- vacuum-separated HfO2 (-111) slab containing 6 cation layers and constructed from the monoclinic structure (space group P21/c), 2×1 cell, bare, doped with 2 Al for Hf and 1 O vacancy per 87 Å² cell, dopants in the middle layers: PBEsol on r2SCAN+rVV10 geometries (remark: not checked against measurements) dissolution energy of α-Al₂O₃ in the host, with monoclinic HfO2 expelled 1.529 eV per Al, vacuum-level step change abs(ΔE_vac(doped) − ΔE_vac(undoped)) 0.02 eV